First-principles data

DFT (PBE) gives In3Ag2Au3Pd4 in Imm2, #44 a lattice parameter a of 4.197 Å, a cell length b of 12.47 Å, a c-axis lattice parameter of 8.120 Å, a ρ of 12.33 g/cm³, a mean nearest-neighbour distance of 2.869 Å and a smallest interatomic separation of 2.824 Å. r2SCAN+D3(BJ)-ATM gives TiSiO4 in Cmmm, #65 a mean clamped-ion dielectric constant of 5.147 and a static refractive index n(0) averaged over directions of 2.269.